Simulation summary

- MoRu5 in Cmmm, -1% biaxial strain in the (001) plane: r²SCAN longest distance from Ru to its first shell of neighbours 2.723 Å, strain normal to the (001) plane 1.124 %
- Ru$_{5}$Cu$_{3}$Ni in Imm2, +1% (001) biaxial strain: r²SCAN longest distance from Ru to its first shell of neighbours 2.723 Å, strain normal to the (001) plane -0.838 %